First-principles data

compound & space group & case & theory & remark & result & experiment \\
\hline
AlN & No. 187 & - & rev-vdW-DF2 & - & elastic constant C33 38.46 GPa; elastic constant C44 35.85 GPa; Poisson's ratio (Hill average) 0.294 & AlN (P63mc): Poisson's ratio 0.25 (ceramic, hot-pressed) \\
ordered Mo$_{0.5}$W$_{0.5}$STe & No. 187 & biaxial ε$_{∥}$ = +0.75%, (0001) plane & MACE-MPA-0+D3(BJ) (machine-learned potential) & - & energy relative to the unstrained cell 1.245 meV/atom; mean in-plane stress, positive in tension 1.257 GPa & - \\
ordered W$_{0.5}$Mo$_{0.5}$Ge$_{0.5}$Si$_{1.5}$ & No. 38 & -2.25% axial strain along [010] at fixed cross-section & DFT (PBE) & doubtful & density of states within about 0.2 eV of the Fermi level 0.114 states/eV per atom & - \\
In$_{2}$Ag$_{3}$Ge$_{2}$ & No. 12 & - & PET-OMat-S (machine-learned potential) & doubtful; without LO-TO splitting & top optical phonon 153 cm-1 & - \\
Al4TeSeS2 & P3m1 & fixed Ga4TeSeS2 cell & PBE+D3(BJ) & - & calculated smallest direct gap 1.290 eV & - \\
TlKAs$_{2}$F$_{12}$ & No. 2 & - & HSE06@PBE & - & calculated smallest direct gap 6.404 eV & - \\
W3MoSe5Te3 & Pm & - & DFT (LDA) & doubtful: it includes the strain energy of another functional's geometry & energy of formation -0.41 eV/atom & - \\
Cu$_{4}$Ti$_{3}$Al & No. 229 & - & EAM (force field) & - & shear modulus (Hill average) 22.31 GPa; Young's modulus (Hill average) 62.09 GPa; elastic constant C11 96.13 GPa; elastic constant C12 95.04 GPa; elastic constant C44 71.75 GPa; Poisson's ratio (Hill average) 0.392 & - \\